isolated HfO2(110) slab of 5 cation layers cleaved from the bulk polar orthorhombic Pmn21 phase, H2O adsorbed on both surfaces at 2 per 47 Å² each, indexed to lattice parameters 3.4, 5.1 and 3.8 Å | one-shot HSE06 on r2SCAN+rVV10 orbitals and geometries (remark: the same calculation in r2SCAN+rVV10 missed its lab check) | specific surface energy (mean of both faces, relative to the crystal and free H2O at 0 K) 0.37 J/m² | reaction energy per H2O taken up by the bare film (negative if exothermic) -1.337 eV
free-standing Hf0.5Zr0.5O2 slab (parent phase: polar orthorhombic Pca21, orientation: (110), cation layers: 8), (2×1) surface cell, no adsorbates, polar axis along [001], Hf and Zr on alternating planes | r2SCAN on r2SCAN+rVV10 geometries (remark: not checked against measurements) | specific surface energy (mean of both faces) 1.72 J/m² | relative energy ΔE referenced to monoclinic P21/c bulk 549.9 meV per cation | E_rel of the parent crystal (reference: bulk monoclinic P21/c) 55.3 meV per cation | absolute electrostatic potential energy difference between the vacuum regions on either side of the slab 0.00 eV